First-principles data

We ran MACE-MPA-0 (machine-learned potential) on SnGe2Si3N8 (space group Pm) and found that its G_Hill is 69.01 GPa, its polycrystalline Young's modulus (Hill) is 182.2 GPa, its VRH Poisson's ratio is 0.320, its hardness (Vickers, empirical estimate) is 10.42 GPa, its longitudinal acoustic velocity (polycrystalline average) is 7.643 km s⁻¹ and its polycrystalline shear wave velocity is 3.932 km s⁻¹.
When Mg2AgF5 (space group Cmcm) (+1% biaxial strain in the (001) plane) is calculated with HSE06, the calculated minimum direct band gap is 4.329 eV, the strain energy Es is 1.008 meV per atom and the mean in-plane normal stress in the tension-positive convention is 1.262 GPa.
When triclinic C22H32S4 (space group P-1, triclinic) is calculated with PBEsol+D3, the orientationally averaged effective hole mass (harmonic average) is 2.116 m0.
When orthorhombic carbon dioxide (CO2) (space group Pnma, orthorhombic) is calculated with rev-vdW-DF2, the effective mass of electrons is 0.77 m0.
We ran r2SCAN on orthorhombic Sn2NiPd4Co (space group Amm2, orthorhombic) and found that its net spin moment is 0.23 Bohr magnetons per atom.
When CoNiZnO4 (space group Imma) (at 10 GPa) is calculated with PBEsol, the DOS near EF (about ±0.4 eV) is 0.328 states/eV per atom, the spin polarization near EF is 69.66 % and the highest spin magnetic moment among all atomic sites is 0.778 Bohr magnetons.
We ran HSE06+D3(BJ) on triclinic C15H15N3O2 (space group P-1, triclinic) and found that its calculated minimum direct band gap is 2.090 eV and its orientationally averaged effective hole mass (harmonic average) is 2.613 m0.
We ran HSE06 on orthorhombic IrNiRhRu (space group Cmm2, orthorhombic) and found that its formation energy is 0.40 eV/atom.
When triclinic BaSi7P10 (space group P1, triclinic) is calculated with r2SCAN-L (remark: doubtful: it includes the strain energy of another functional's geometry), the formation energy is -0.35 eV/atom.
We ran r2SCAN on tetragonal Ga2CuAuLa (space group P4/nmm, tetragonal) ((001) in-plane biaxial strain of +1%, no out-of-plane cell relaxation) (remark: doubtful) and found that its strain energy Es is 2.493 meV per atom.
When tetragonal FeCuBa2O3S (space group P4/nmm, tetragonal) ((100) in-plane biaxial strain of -3.6%, no out-of-plane cell relaxation) is calculated with HSE06, the highest spin magnetic moment among all atomic sites is 4.133 Bohr magnetons.
When fcc argon (space group Fm-3m, cubic) (6 GPa) is calculated with PET-OMat-S+D3(BJ) (machine-learned potential), the V/N is 28.4 Å3/atom.
We ran RPA@r2SCAN on AuCu2Ag (space group P4/mmm) (remark: doubtful: it includes the strain energy of another functional's geometry) and found that its formation energy is -0.02 eV/atom.
We ran PET-OMat-S (machine-learned potential) on trigonal Al3In3Sb4As2 (space group P3m1, trigonal) and found that its incompressibility is 45 GPa.
When rhombohedral CS14 (space group R-3m, rhombohedral) is calculated with PBEsol+D3(BJ), the calculated Eg is 2.39 eV.
When hexagonal Al3Co6Y2B (space group P-6m2, hexagonal) is calculated with PBEsol, the lattice parameter a is 5.165 Å, the lattice parameter c is 6.959 Å, the mass per unit volume is 6.435 g/cm^3, the mean distance to the closest neighbouring atom is 2.322 Å, the min. B–1NN distance is 2.120 Å and the d_max from B to its first coordination shell is 2.120 Å.
We ran PBEsol on AgCd (space group Pm-3m) (+2.25% biaxial strain in the (001) plane) (remark: doubtful) and found that its strain energy Es is 1.145 meV per atom.
When Cd3STe2 (space group P3m1) is calculated with GAM, the G_Hill is 13.18 GPa, the polycrystalline Young's modulus (Hill) is 34.96 GPa, the C11 is 51.16 GPa, the C12 is 26.37 GPa and the C13 is 21.12 GPa.
When vysotskite (PdS) (space group P42/m) (-1.2% uniaxial strain along [100]) is calculated with PBEsol, the strain energy Es is 0.710 meV per atom and the uniaxial tensile stress (negative in compression) is -1.099 GPa.
When orthorhombic InB2N2As (space group Fmm2, orthorhombic) is calculated with rev-vdW-DF2, the V/N is 13.6 Å3/atom.
When monoclinic CdAuKS2 (space group P2/c, monoclinic) (lattice parameters set to KAuCdSe2 values) is calculated with PBEsol, the calculated Eg is 1.85 eV.
When monoclinic platinum dibismuthide (PtBi2) (space group C2/m, monoclinic) is calculated with r2SCAN, the DOS near EF (about ±0.2 eV) is 0.386 states/eV per atom, the G_Hill is 10.33 GPa, the polycrystalline Young's modulus (Hill) is 28.00 GPa, the VRH Poisson's ratio is 0.356, the longitudinal acoustic velocity (polycrystalline average) is 1.887 km s⁻¹ and the polycrystalline shear wave velocity is 0.893 km s⁻¹.
When trigonal Zr2W2Se3Te5 (space group P3m1, trigonal) is calculated with rVV10 (remark: doubtful: it includes the strain energy of another functional's geometry), the formation energy is -0.44 eV/atom.
We ran HSE03 on tetragonal iron(III) antimonate (FeSbO4) (space group I41md, tetragonal) (+1.2% biaxial strain parallel to (001)) and found that its calculated minimum direct band gap is 2.770 eV.